First-principles data

vitreous As2Se3, reaction As-As + H2 → As-H + H-As of one molecule with one As-As bond, at one 2.54 Å bond picked for a low product, with the attacked As bonded to 2 Se and 1 As, and the leaving As to 2 Se and 1 As at angles of 84° and 114° to the bond by PBE0-D3(BJ) on r2SCAN+rVV10 geometries (remark: a learned potential made the glass) -> calculated band gap at Γ of the host cell before the molecule is added 2.58 eV, calculated Γ-point electronic gap of the cell in the initial state (molecule in place, not yet reacted) 2.54 eV, calculated supercell band gap at Γ in the product state 2.69 eV
vitreous Zn2SiO4, reaction Si-O + H2 → Si-H + H-O of one molecule with one Si-O bond, at one 1.68 Å bond picked as typical, with the attacked Si bonded to 4 O, and the leaving O to 1 Si and 3 Zn at angles of 87°, 108° and 108° to the bond by PBE0-D3(BJ) on r2SCAN+rVV10 geometries (remark: a learned potential made the glass; reducing the cations instead may be far more favourable) -> calculated supercell band gap at Γ in the product state 4.83 eV
borophosphosilicate glass with three B and two P to 14 Si (modelled as Si28B6P4O75), reaction P=O + HCl → P(Cl)-OH of one molecule with one P=O bond, at one 1.45 Å bond picked for a low transition state and for a low product, with the attacked P bonded to 4 O, and the double bond's O to 1 P by PBE0-D3(BJ) on r2SCAN+rVV10 geometries (remark: the glass is a bond-switching model) -> calculated band gap at Γ of the host cell before the molecule is added 7.78 eV, calculated Γ-point electronic gap of the cell in the initial state (molecule in place, not yet reacted) 7.44 eV, calculated Γ-point band gap of the cell at the transition state 6.65 eV, calculated supercell band gap at Γ in the product state 7.11 eV
vitreous Al3O3N, reaction Al-O + H2 → Al-H + H-O of one molecule with one Al-O bond, at one 1.76 Å bond picked as typical, with the attacked Al bonded to 2 O and 2 N, and the leaving O to 3 Al at angles of 93° and 137° to the bond by PBE0-D3(BJ) on r2SCAN+rVV10 geometries (remark: a learned potential made the glass; the attacked bond doesn't fully break) -> calculated Γ-point band gap of the cell at the transition state 5.56 eV, calculated supercell band gap at Γ in the product state 5.27 eV
amorphous ZrSiO4, reaction Si-O + NH3 → Si-NH2 + H-O of one molecule with one Si-O bond, at one 1.68 Å bond picked as typical, with the attacked Si bonded to 4 O, and the leaving O to 2 Si and 1 Zr at angles of 87° and 123° to the bond by PBE0-D3(BJ) on r2SCAN+rVV10 geometries (remark: a learned potential made the glass) -> calculated band gap at Γ of the host cell before the molecule is added 6.17 eV, calculated Γ-point electronic gap of the cell in the initial state (molecule in place, not yet reacted) 6.11 eV, calculated supercell band gap at Γ in the product state 6.23 eV
amorphous Al2SiO5, reaction Al-O + HCl → Al-Cl + H-O of one molecule with one Al-O bond, at one 1.91 Å bond picked as typical, with the attacked Al bonded to 6 O, and the leaving O to 3 Al at angles of 95° and 164° to the bond by PBE0-D3(BJ) on r2SCAN+rVV10 geometries (remark: a learned potential made the glass; the molecule falls apart with no barrier) -> calculated supercell band gap at Γ in the product state 6.64 eV
vitreous ZnSnO3, reaction Sn-O + H2O → Sn-OH + H-O of one molecule with one Sn-O bond, at one 2.13 Å bond picked as typical, with the attacked Sn bonded to 6 O, and the leaving O to 1 Zn and 2 Sn at angles of 102° and 134° to the bond by r2SCAN+rVV10 (remark: a learned potential made the glass; the molecule falls apart with no barrier; the attacked bond doesn't fully break) -> calculated supercell band gap at Γ in the product state 0.98 eV
vitreous LaAlO3, reaction Al-O + HCl → Al-Cl + H-O of one molecule with one Al-O bond, at one 1.76 Å bond picked as typical, with the attacked Al bonded to 4 O, and the leaving O to 2 Al and 1 La at angles of 120° and 134° to the bond by PBE0-D3(BJ) on r2SCAN+rVV10 geometries (remark: a learned potential made the glass; the molecule falls apart with no barrier; the attacked bond doesn't fully break) -> calculated supercell band gap at Γ in the product state 5.89 eV
vitreous WO3, reaction W-O + H2 → W-H + H-O of one molecule with one W-O bond, at one 1.7 Å bond picked for a low product, with the attacked W bonded to 4 O, and the leaving O to 1 W by PBE0-D3(BJ) on r2SCAN+rVV10 geometries (remark: a learned potential made the glass; its cells are open ones, with large voids) -> calculated band gap at Γ of the host cell before the molecule is added 4.42 eV, calculated Γ-point electronic gap of the cell in the initial state (molecule in place, not yet reacted) 4.42 eV
vitreous Hf2Si2O5N2, reaction Si-O + HBr → Si-Br + H-O of one molecule with one Si-O bond, at one 1.67 Å bond picked as typical, with the attacked Si bonded to 2 O and 2 N, and the leaving O to 2 Si at an angle of 129° to the bond by r2SCAN+rVV10 (remark: a learned potential made the glass; the highest of 2 saddles) -> calculated Γ-point band gap of the cell at the transition state 3.08 eV
vitreous GeS2, reaction Ge-S + HCl → Ge-Cl + H-S of one molecule with one Ge-S bond, at one 2.35 Å bond picked for a low transition state, with the attacked Ge bonded to 2 S, and the leaving S to 2 Ge at an angle of 83° to the bond by PBE0-D3(BJ) on r2SCAN+rVV10 geometries (remark: a learned potential made the glass) -> calculated band gap at Γ of the host cell before the molecule is added 3.29 eV, calculated Γ-point electronic gap of the cell in the initial state (molecule in place, not yet reacted) 3.26 eV
vitreous La2Si2O7, reaction Si-O + CH3OH → Si-OCH3 + H-O of one molecule with one Si-O bond, at one 1.64 Å bond picked as typical, with the attacked Si bonded to 4 O, and the leaving O to 1 Si and 2 La at angles of 95° and 118° to the bond by PBE0-D3(BJ) on r2SCAN+rVV10 geometries (remark: a learned potential made the glass; the molecule splits at another bond first) -> calculated supercell band gap at Γ in the product state 6.88 eV